First-principles data

Pt2Co3Si5 [C2/m] was studied in r2SCAN, where its calculated energy band gap equals 0.00 eV.
Within SCAN, CoMoGe [P63/mmc] (pressurized to 6 GPa) (remark: doubtful: it includes the strain energy of another functional's geometry) is found to have a H − H(Pnma) of 129.5 meV/atom.
Within PBEsol, CrCuBaAs2 [I-4m2] (spiral order, spins rotating in 120° steps) is found to have an average nearest-neighbor distance of 2.629 angstrom.
CdMgSn2Pb2S6 [C2] was studied in PBEsol (remark: doubtful: the gap is so narrow that the bands may be inverted), where its effective mass of electrons equals 0.23 m_0.
Mg3Ir4Fe [P4/mmm] was studied in LDA, where its atomic volume equals 13.8 Å³ per atom.
Ni3CuAl2 [P3m1] was studied in PBEsol, where its density of states within about 0.2 eV of the Fermi energy equals 0.715 states/eV per atom, its Hill shear modulus equals 61.37 GPa, its polycrystalline Young's modulus (Hill) equals 163.7 GPa, its elastic constant C11 equals 248.6 GPa, its elastic constant C12 equals 117.5 GPa and its elastic constant C13 equals 103.7 GPa.
Mn2GeSe4 [I-42m] was studied in HSE12s, where its calculated smallest valence-to-conduction band gap at the same k-point equals 2.409 eV, its m_h* (harmonic average over directions) equals 0.606 m_0 and its maximum site-projected spin moment equals 4.445 μB.
Within PBEsol, FeLuNO [P4/mmm] is found to have a compression modulus of 174 GPa.
SnNiCo2 [P4/mmm] (cell parameters taken from Co2NiGa) was studied in PBEsol, where its softest optical mode frequency at q = 0 (negative if unstable) equals 168.3 1/cm.
Within r2SCAN, Pt2TiY [P4/mmm] (cell parameters taken from YHfPt2) is found to have an elastic Debye temperature θ_D of 196.8 K.
CaPdSe2O6 [C2/c] was studied in SevenNet-l3i5 (machine-learned potential), where its atomic volume equals 15.1 Å³ per atom.
Within PET-OMat-S (machine-learned potential), Au2Ru3Sc6 [Immm] is found to have an atomic volume of 18.8 Å³ per atom.